{"formula": "amorphous Ga2O3 (a-Ga2O3)", "case": "Ga atom (bonded to 4 O; 2.88 Å from the defect) at interstitial H (charge -1; as H on metal; nearest metals Ga at 1.6 Å, Ga at 1.9 Å, Ga at 2.8 Å, Ga at 2.9 Å and Ga at 2.9 Å)", "xc": "r2SCAN", "remark": "not checked against measurements; a learned potential made the glass; usually not the lowest form at this charge; without the cell's charged background, about 0.2 eV higher per unit of positive charge; with the core hole its sign may differ", "initial-state Ga 1s binding-energy shift (relative to its element's mean in the defect-free film) [eV]": 0.06, "initial-state Ga 1s binding-energy shift (relative to the same atom without the defect) [eV]": -0.26}
{"formula": "amorphous InGaZnO4 (a-InGaZnO4)", "case": "Ga atom (bonded to 4 O; 3.96 Å from the defect) at an O vacancy (charge +2; the missing O was bonded to 1 In, 1 Ga and 2 Zn; nearest metals Ga at 2.0 Å, Zn at 2.1 Å, Zn at 2.2 Å, In at 2.4 Å and Ga at 3.5 Å)", "xc": "r2SCAN", "remark": "not checked against measurements; a learned potential made the glass; without the cell's charged background, about 0.2 eV higher per unit of positive charge; with the core hole its sign may differ", "initial-state Ga 1s binding-energy shift (relative to its element's mean in the defect-free film) [eV]": 0.24, "initial-state Ga 1s binding-energy shift (relative to the same atom without the defect) [eV]": 0.38}